- VMnAg5 [Cm, no. 8]: PET-OMat-S (machine-learned potential) (remark: not the ground state) arithmetic mean of the Voigt and Reuss shear moduli 32.50 GPa, VRH Young's modulus 86.53 GPa